Simulation summary

WTiS2Se2 (P-6m2) (+2.4% biaxial strain in the (0001) plane) was studied in GFN1-xTB (tight binding) (remark: doubtful: it relaxed to a cell whose proportions differ from the given one's by over 8%), where its electronic density of states near the Fermi level (within about 0.2 eV) equals 0.829 states/eV per atom, its strain energy Es equals 11.26 meV/atom and its avg. in-plane stress (+ = tension) equals 4.068 GPa.